DFT results

Task: estimate the r²SCAN+rVV10 result for an Al atom occupying a Si lattice site in ZrCoSi (P4/nmm) (1/8 substitution).
Answer: substitutional energy 1.45 eV

Task: estimate the MACE-MPA-0 (machine-learned potential) result for a neutral Si vacancy (site 2 of 5) in Ge₇Si₅ (Pm) (24-atom cell, Si-rich growth conditions).
Answer: formation energy 2.26 eV